DFT results

Rb2Ge2Se5 [Cmcm, No. 63] by HSE06 => theoretical band gap 3.0 eV
ZrSnN2 [R3m, No. 160] by r²SCAN => density 5.97 g/cm³, energy above competing phases 299 meV/atom, cohesive energy 5.39 eV/atom
SiSbH [Cmc2_1, No. 36] by r²SCAN+rVV10 => net magnetic moment 0.0 μB per atom
Zr2BN [Cmcm, No. 63] by r²SCAN+rVV10, Reuss's bound at 300 K => Reuss bulk modulus at 300 K by r2SCAN 207 GPa
LaC [I4/mmm, No. 139] by r²SCAN => largest atomic moment 0.66 μB, magnetisation 0.27 T, size of the spin polarisation at Fermi level 63 %, lead of parallel spins over the best other order 5.5 meV per magnetic atom
Re2Al3Si [P4mm, No. 99] by r²SCAN => largest atomic moment 0.31 μB, magnetisation 0.09 T, size of the spin polarisation at Fermi level 62 %, lead of parallel spins over the best other order 8.3 meV per magnetic atom
AuCrTeSe [R3m] by HSE06 => theoretical least direct gap 1.77 eV, density 7.40 g/cm³
Dy2CuAs2 [P6_3/mmc, No. 194] by r²SCAN => formation energy -1.4 eV per atom
RbAu3S2 [P-3m1, No. 164] by r²SCAN+rVV10 => density 7.76 g/cm³, energy above competing phases -2 meV/atom, cohesive energy 3.54 eV/atom
NaCa4(BO3)3 [Pm] by r²SCAN => net magnetic moment 0.0 μB per atom
NiAs-type platinum monobismuthide by r²SCAN => density 14.58 g/cm³, energy above competing phases -54 meV/atom, cohesive energy 4.26 eV/atom, states at Fermi level 0.44 per eV per atom
Ba2ScO3F [I4mm] by r²SCAN => volume 17 Å³ per atom